DFT results

At the DFT (PBE) level, Ti3ZrS8 (Cmmm) (remark: without LO-TO splitting) shows a highest Γ-point phonon frequency of 385 cm-1.
At the SevenNet-0 (machine-learned potential) level, TaNbAs2P2 (Cm) (remark: without LO-TO splitting) shows a highest Γ-point phonon frequency of 324 cm-1.